Calculated properties

gaseous HfMeCl, name: chloro(methyl)hafnium by binary-encounter-Bethe (BEB) theory on G0W0 levels//ωB97X-D3(BJ) (remark: not checked against measurements) → total ionisation cross section σ_ion for 50 eV electrons 12.5 Å², total ionisation cross section σ_ion for 70 eV electrons 12.6 Å², total ionisation cross section σ_ion for 100 eV electrons 11.8 Å², total ionisation cross section σ_ion for 200 eV electrons 8.96 Å², total ionisation cross section σ_ion for 500 eV electrons 5.09 Å², total ionisation cross section σ_ion for 1000 eV electrons 3.04 Å²
gaseous FeH, name: iron monohydride by binary-encounter-Bethe (BEB) theory on Hartree-Fock orbitals with an ωB97M-V threshold (remark: not checked against measurements; Hartree-Fock's electronic state differs from DFT's, so it's rougher) → total ionisation cross section σ_ion for 50 eV electrons 4.80 Å², total ionisation cross section σ_ion for 70 eV electrons 4.76 Å², total ionisation cross section σ_ion for 100 eV electrons 4.50 Å², total ionisation cross section σ_ion for 200 eV electrons 3.61 Å²
gaseous Rh(PF3)4, name: tetrakis(trifluorophosphine)rhodium by binary-encounter-Bethe (BEB) theory on G0W0 levels//ωB97X-D3(BJ) (remark: not checked against measurements) → total ionisation cross section σ_ion for 50 eV electrons 23.9 Å², total ionisation cross section σ_ion for 70 eV electrons 27.6 Å², total ionisation cross section σ_ion for 100 eV electrons 29.1 Å², total ionisation cross section σ_ion for 200 eV electrons 26.1 Å², total ionisation cross section σ_ion for 500 eV electrons 17.0 Å², total ionisation cross section σ_ion for 1000 eV electrons 10.7 Å²
gaseous HfCp2H, name: bis(cyclopentadienyl)hydridohafnium by binary-encounter-Bethe (BEB) theory on G0W0 levels//ωB97X-D3(BJ) (remark: not checked against measurements) → total ionisation cross section σ_ion for 50 eV electrons 29.5 Å², total ionisation cross section σ_ion for 70 eV electrons 30.4 Å², total ionisation cross section σ_ion for 100 eV electrons 29.1 Å², total ionisation cross section σ_ion for 200 eV electrons 22.6 Å², total ionisation cross section σ_ion for 500 eV electrons 13.0 Å², total ionisation cross section σ_ion for 1000 eV electrons 7.86 Å²